We ran r2SCAN with HSE06 band edges on a vanadium monoboride/AlGaN2(10-10) Schottky junction (remark: this method failed its lab check) and found that its E_c − E_F at the interface is 1.69 eV and its E_F − E_v at the interface is 2.50 eV.

When a thallium/AlGaN2(10-10) Schottky junction is calculated with r2SCAN with HSE06 band edges (remark: this method failed its lab check), the E_c − E_F at the interface is 2.12 eV and the E_F − E_v at the interface is 2.06 eV.

We ran r2SCAN+rVV10 with HSE06 band edges on TiRu(110) deposited on KDyS2(10-14) (remark: this method failed a lab check: a barrier's change between two metals on one substrate; 4f levels left out) and found that its E_c − E_F at the interface is 0.52 eV and its E_F − E_v at the interface is 2.65 eV.

We ran r2SCAN+rVV10 with HSE06 band edges on Pm-3m Ti3AlN(111) on R-3m La2GeI2(0001) (remark: this method failed a lab check: a barrier's change between two metals on one substrate) and found that its E_c − E_F at the interface is -0.11 eV and its E_F − E_v at the interface is 0.74 eV.